formula	space group	system	method	remark	result
monoclinic HfO2(-111) with hydroxyl coverages of 2.3 OH/nm² (terminal) and 2.3 OH/nm² (bridging)	-	reaction (O)2Hf(C5H5)(NMe2)* + H2O → (O)2Hf(C5H5)(OH)* + HNMe2 (co-reactant's ligand exchange; following O-H* + HfCp(NMe2)3 → O-Hf(C5H5)(NMe2)2* + HNMe2 and then O-H* + O-Hf(C5H5)(NMe2)2* → (O)2Hf(C5H5)(NMe2)* + HNMe2; the grafted Hf is bonded to three O of the surface), 1.31 nm² cell	r²SCAN+rVV10	-	length of the new Hf-O bond in the product 2.05 Å; length of the new H-O bond in the product 0.96 Å
the reaction CH* → C* + H* on Si-terminated tetragonal MoSi2(112)	-	-	r²SCAN+rVV10//rev-vdW-DF2	not checked against measurements; the surface itself rearranges	reaction energy (each species adsorbed separately) 1.02 eV
bare Ru(0001)	-	reaction Hf(MeCp)2Me(OMe) → C14H19HfO* + H* (by C-H scission; Hf(MeCp)2Me(OMe) = methoxo(methyl)bis(methylcyclopentadienyl)hafnium) at a full inhibitor layer of aniline (bound by aniline → C6H6N* + ½ H2; 1.9 per nm²), less one molecule per cell,, 1.57 nm² cell	optB88-vdW//r²SCAN+rVV10	not checked against measurements; an unconfirmed saddle; other bonds change too	transition-state energy (relative to the separated reactants) -1.06 eV; activation barrier (from the adsorbed state) 0.32 eV; shift of the transition-state energy by the inhibitor (inhibited less uninhibited surface, each at its best site) 0.51 eV
clean tungsten (110) surface	-	reaction [C5H7O2]* + MoCp2H2 → H* + [C5H7O2]MoH(C5H5)2* (MoCp2H2 = bis(cyclopentadienyl)dihydridomolybdenum) at a full inhibitor layer of acetylacetone (enol) (bound by Hacac → C5H7O2* + ½ H2; 2.7 per nm²), 1.48 nm² cell	rev-vdW-DF2//r²SCAN+rVV10	not checked against measurements; from a constrained structure, not a true saddle	transition-state energy (relative to the separated reactants) 5.17 eV; activation barrier (from the adsorbed state) 5.65 eV
gaseous GaH3(NMe3)	-	-	PBE0-D3(BJ)	-	dipole moment 4.59 D; HOMO energy -7.45 eV; calculated HOMO-LUMO gap 7.03 eV; zero-point energy 377.9 kJ/mol; standard entropy at 298 K 356 J/(mol K); harmonic wavenumber of the strongest infrared band 1904 cm-1
Al3Pd2	#164	anti-site disordering, long-range order parameter 0.75, where 1 is ordered and 0 random	r²SCAN on PBEsol geometries	-	density of states at the Fermi level 0.26 states/(eV atom); energy above the perfect crystal 0.143 eV/atom
Cu	Fm-3m	Ag on Cu's site at the 1/2⟨110⟩ edge dislocation, Burgers vector 1/2⟨110⟩, line along ⟨112⟩, glide plane (111), one defect per 8.7 Å of line	RPBE on PBEsol geometries	the same calculation in r2SCAN missed its lab check	binding energy to the dislocation (positive if they attract) 0.24 eV
amorphous In-Ga-Zn oxide (In:Ga:Zn = 10:1:1)	-	In atom (with a share of the trapped electrons; neighbours O at 2.10, 2.19, 2.30, 2.37 and 2.59 Å; nearest metal In at 2.90 Å; 1.7 Å from the defect) at an O vacancy (charge 0; the missing O was bonded to 2 In and 1 Ga; nearest metals In at 1.7 Å, In at 1.8 Å, Ga at 2.2 Å, In at 3.6 Å and Zn at 3.8 Å)	HSE06 ΔSCF on r²SCAN geometries	not checked against measurements; a learned potential made the glass; it may ionize in a larger cell	core-level In 3d binding-energy shift (relative to its element's mean in the defect-free film) -0.72 eV
(110) MgF2 surface	-	top Mg atom (originally bonded to 5 F) carrying 1 acac (the surface has 1 F fewer), 1.58 nm² cell	r²SCAN+rVV10	-	Bader charge of the Mg atom 1.80 e; total Bader charge of the ligands -0.86 e; outward displacement of the Mg atom 0.15 Å; length of the Mg atom's shortest bond to the surface 2.01 Å; number of the Mg atom's remaining bonds to the surface 5
zinc-blende AlAs	F-43m	interstitial Li, in the lowest form on its migration path	hybrid DFT (HSE06)	not checked against measurements	isotropic principal value of the elastic dipole (positive if it expands the crystal) (charge +1, Fermi level at the valence band top) 3.1 eV
electron-induced heterolytic cleavage AsOCl2 → AsCl2⁺ + O⁻ in the gas phase	-	-	CCSD(T)//ωB97X-D3(BJ)	not checked against measurements	thermochemical threshold energy at 0 K 10.52 eV
amorphous form of InGaZnO4	-	H atom (neighbours Zn at 1.73 Å (which has 4 O), Zn at 1.76 Å (4 O), In at 2.35 Å (5 O); nearest O at 2.26 and 2.33 Å) with the most spin in its sphere at interstitial H (charge 0; as H on metal; nearest metals Zn at 1.7 Å, Zn at 1.8 Å, In at 2.4 Å, Zn at 2.5 Å and In at 3.2 Å)	HSE06 on r²SCAN geometries	a learned potential made the glass; this form is never the stable one in HSE06	net s spin on the atom (in its PAW sphere) 0.214 electrons